At the optB88-vdW level, rock salt radium sulfide shows a calculated smallest direct gap of 2.370 eV.

At the DFT-LDA level, Mg2BiPO6 in Cmcm (remark: doubtful: it includes the strain energy of another functional's geometry) shows a formation energy of -2.7 eV/atom.

At the r²SCAN+rVV10 level, Hf2TiS3Se3 in P3m1 shows a formation energy of -1.6 eV/atom.

At the r²SCAN+rVV10 level, Ni5In in Cmmm shows a magnetic moment of 0.4 μB/atom.